First-principles data

Task: estimate the the RPA on a reaction (on r2SCAN's orbitals) result for Mo5Ge3 in I4/mcm.
Answer: energy released on reaction with solid S (RPA) 1.36 eV per S atom

Task: estimate the the RPA on a reaction (on r2SCAN's orbitals) result for Cu7Si in Fm-3m.
Answer: energy released on reaction with solid S (RPA) 1.05 eV per S atom

Q: What does the RPA on a reaction (on r2SCAN's orbitals) give for MnP-type MoAs in Pnma?
A: The energy released on reaction with solid S (RPA) is 1.31 eV per S atom.

Task: estimate the the RPA on a reaction (on r2SCAN's orbitals) result for Co2N in Pnnm.
Answer: energy released on reaction with solid S (RPA) 1.19 eV per S atom

Q: What does the RPA on a reaction (on r2SCAN's orbitals) give for Cr3Si-type Mo3Si?
A: The energy released on reaction with solid S (RPA) is 1.36 eV per S atom.

Q: What does the RPA on a reaction (on r2SCAN's orbitals) give for A15 Mo3Os?
A: The energy released on reaction with solid S (RPA) is 1.45 eV per S atom.

Task: estimate the the RPA on a reaction (on r2SCAN's orbitals) result for FeCo7 in Fm-3m.
Answer: energy released on reaction with solid S (RPA) 0.93 eV per S atom

Q: What does the RPA on a reaction (on r2SCAN's orbitals) give for FeCo4 in I4/m (reaction: uptake_S)?
A: The energy released on reaction with solid S (RPA) is 0.97 eV per S atom.

Q: What does the RPA on a reaction (on r2SCAN's orbitals) give for HfCo2Si2 in I4/mmm?
A: The energy released on reaction with solid S (RPA) is 1.96 eV per S atom.

Task: estimate the the RPA on a reaction (on r2SCAN's orbitals) result for FeCo8 in I4/mmm.
Answer: energy released on reaction with solid S (RPA) 0.99 eV per S atom

Task: estimate the the RPA on a reaction (on r2SCAN's orbitals) result for Co2C in Pnnm.
Answer: energy released on reaction with solid S (RPA) 1.14 eV per S atom

Q: What does the RPA on a reaction (on r2SCAN's orbitals) give for YCuAl in P-62m?
A: The energy released on reaction with solid S (RPA) is 3.74 eV per S atom.